First-principles data

[LDA + Kubo-Greenwood on PBEsol geometries] amorphous Mo80C20, melt-quenched, atoms at rest (remark: the same calculation in r2SCAN missed its lab check on glasses; a learned potential made the glass): ρ0 = 116 uOhm cm
[LDA + Kubo-Greenwood on PBEsol geometries] AuAl (space group P2₁/m), randomly distributed substitutional Au on Al sites, concentration 12% on the aluminum sublattice, 6.0 per 100 sites overall, frozen ions, orientationally averaged (remark: not checked against measurements; the perfect host distorts too; a cell changed shape, which a film might not allow): residual electrical resistivity = 26.7 uOhm cm, residual resistivity per unit defect concentration = 4.5 μΩ cm per % of sites